| Crystal | System | Functional | Remark | Oxygen-17 quadrupolar coupling C_Q [MHz] | Quadrupole asymmetry parameter η |
|---|---|---|---|---|---|
| amorphous InGaZnO4 of low density (5.24 g/cm³) | O atom (bonded to 1 Ga and 2 Zn; 3.56 Å from the defect) at interstitial H (charge -1; as H on metal; nearest metals Zn at 1.6 Å, Zn at 1.8 Å, Zn at 3.3 Å, Ga at 3.4 Å and Ga at 3.7 Å) | r²SCAN | such values missed their lab check; a learned potential made the glass; usually not the lowest form at this charge; the sign means little, as η is near 1 | 4.08 | 0.95 |